Computed values

Crystal	Space group	experimental value	Functional	Modulus of elasticity in shear [GPa]	Young's modulus (Y) [GPa]	Poisson's coefficient ν	Density ρ [g/cm3]	B [GPa]	Ranganathan–Ostoja-Starzewski anisotropy index
rhombohedral Ca4PdAgAu2	No. 166	-	r2SCAN	21.2	55.9	0.32	6.85	51.8	0.08
PbTi2O5	Pmmn	-	r2SCAN	36.7	89.9	0.23	5.78	29.0	5.4
monoclinic Mg2Ti3VS8	No. 8	-	r2SCAN	29.2	78.3	0.34	3.02	81.5	0.75
beta-gold monoselenide	-	-	r2SCAN+rVV10	12.2	32.6	0.33	9.78	27.1	6.4
triclinic CoFeTi4S8	No. 2	-	r2SCAN	53.6	130	0.21	4.01	74.9	0.27
Ta2Co2GaSb	I-42d	-	r2SCAN	103	262	0.27	11.4	188	0.03
tetragonal RbLiSe	No. 129	-	r2SCAN+rVV10	14.3	36.1	0.26	3.65	25.6	0.75
Ca6Sn2NF	Fm-3m	-	r2SCAN	42.8	100	0.17	3.63	50.5	0.04
monoclinic Sr3SeO6	No. 14	-	r2SCAN	51.6	135	0.31	5.25	119	0.97
rhombohedral Y3Ag4AsS8	No. 166	-	r2SCAN	17.2	47.8	0.39	5.12	69.3	4.6
monoclinic PtIrO4	No. 10	-	r2SCAN	96.7	256	0.32	11.6	238	2.6
tetragonal Ti3VRu2	No. 123	-	r2SCAN	97.2	247	0.27	7.38	177	0.12
trigonal Ti6Al2O	No. 164	-	r2SCAN	42.7	116	0.36	4.39	140	8.9
orthorhombic BaCu2Se2	No. 70	-	r2SCAN	18.9	51.4	0.36	6.17	59.4	2.8
Ti6AgIn5	Cmmm	-	r2SCAN	62.3	155	0.24	7.07	101	0.53
hexagonal barium chloride	-	BaCl2 (Pnma): density = 3.85 g/cm³, bulk modulus = 47.2 GPa	r2SCAN+rVV10	17.3	45.2	0.31	4.00	39.4	0.07
hannebachite (Ca2(SO3)2·H2O)	-	-	r2SCAN	25.1	65.7	0.31	2.54	55.0	0.68
monoclinic La2C2O	No. 15	-	r2SCAN	27.5	73.3	0.34	5.53	61.5	2.0
tetragonal Ca2PdAu3Ga4	No. 115	-	r2SCAN	24.2	66.5	0.37	8.86	85.4	0.32
trigonal La2IrPt	No. 164	-	r2SCAN	27.6	75.5	0.37	10.7	93.6	0.38
orthorhombic MoRu3	No. 59	-	r2SCAN	171	436	0.27	11.9	320	0.03
Sr4Ca3Zn	P4/mmm	-	r2SCAN	8.5	21.8	0.28	2.52	16.3	1.1
hexagonal germanium dioxide	-	density = 4.228 g/cm³ (hexagonal, α-quartz type), bulk modulus = 26.5 GPa (quartz structure, isothermal, fitted pressure derivative 16.8, static compression); GeO2 (amorphous): shear modulus = 18.7 GPa (glass, listed for glass transition range), Poisson's ratio = 0.21; GeO2 (amorphous, vitreous): Young's modulus = 43.3 GPa (298 K)	r2SCAN	27.4	67.3	0.23	4.26	40.1	0.53
cubic Ba8CaB6N12	No. 221	-	r2SCAN	29.3	76.9	0.31	4.60	68.7	0.14
triclinic C12H12Ho2N2O16	No. 2	-	r2SCAN+rVV10	17.1	44.2	0.29	3.01	27.1	5.1
tetragonal SrSnSe2	No. 123	-	r2SCAN+rVV10	27.6	70.2	0.27	5.27	50.9	2.1
tetragonal VNi2Pd	No. 139	-	r2SCAN	88.4	233	0.32	9.43	214	1.2
tetragonal Y2Zn3Ga4Al	No. 115	-	r2SCAN	51.6	129	0.25	6.23	86.0	0.05
monoclinic RbAg3S2	No. 12	-	r2SCAN	13.3	35.5	0.34	5.64	35.4	1.5
CoGa2Al	Cmcm	-	r2SCAN	59.1	152	0.29	6.74	113	1.6
monoclinic Cs4P2Se9	No. 15	-	r2SCAN+rVV10	6.8	17.7	0.30	4.17	14.5	1.1
cubic Y4Rh7Sn6	No. 229	-	r2SCAN	72.1	182	0.26	8.91	127	0.02